Calculated properties

With HSE06 hybrid DFT, we obtain for a neutral Zn vacancy (site 2 of 4) in MgZn2Se2Te (P3m1) (48-atom cell) a calculated widest band gap in the vicinity of the Fermi level of 1.585 eV and a calculated occupied-unoccupied gap of 0.000 eV.
Calculations on a neutral Zn vacancy (site 1 of 2) in Mg2Zn3Te5 (I-4m2) (30-atom cell) with HSE06 hybrid DFT yield a calculated widest band gap in the vicinity of the Fermi level of 2.276 eV and a calculated occupied-unoccupied gap of 0.000 eV.